Ni2LaMgSi2 (C2/m), Co-on-Ni substitution, 1/8 substitution; hybrid DFT (HSE06); DOS near EF (about ±0.4 eV): 0.467 states/eV per atom
M-fergusonite NbLuO4, Cd-on-Lu substitution, 1/4 substitution; hybrid DFT (HSE06) (remark: doubtful: the cell isn't fully relaxed); substitution energy: 9.6 eV
Os3RuTe4Se4 (C2/m); PET-MAD-S 1.6 (machine-learned potential); K0: 113 GPa
Nb10Ge7 (P-31m), neutral Nb-site vacancy (site 2 of 3), supercell of 34 atoms, under germanium-rich conditions; hybrid DFT (HSE06) (remark: doubtful: it includes the strain energy of another functional's geometry); defect formation energy: 1.3 eV
Ta2Mo (I4/mmm), neutral Mo vacancy, 27-atom cell, Ta-rich; DFT (PBEsol); defect formation energy: 2.6 eV
BSi2P (I-42d), Zn-on-B substitution, 1/10 substitution; DFT (r2SCAN); length of lattice vector a: 5.000 Å; c: 9.974 Å; mean distance between the dopant and its 4 nearest neighbours: 2.274 Å; volumetric strain based on volume per atom: 2.522 %
AgK4Cl5 (100) (I4), 9.5 Å slab; PBEsol+D3; ionization energy: 4.9 eV
ZnBa3N2O (110) (P4/mmm), 8.6 Å slab; DFT (PBEsol); EA: 2.0 eV
MoWGe2, (11-20)-oriented film, ~10 Å thick, outermost Ge replaced by As; DFT (PBEsol); DOS near EF (about ±0.2 eV): 0.681 states/eV per atom
SrBiAs (Cmcm), (001) surface, 8.7 Å film; DFT (PBEsol) (remark: doubtful: the cells may differ in a second way, such as a distortion that only some of them made, so their differences needn't come from the stated change); specific surface energy: 0.4 J/m²
Pt3La3P2, (001)-oriented film, ≈8-Å-thick layer with the outermost Pt substituted by Pd, indices in the ordered crystal's lattice basis; DFT (PBEsol); E_vac − EF: 3.6 eV
SnCu3, (111)-oriented film, ~9 Å thick, outermost Sn replaced by Pt; hybrid DFT (HSE06); E_vac − EF: 4.9 eV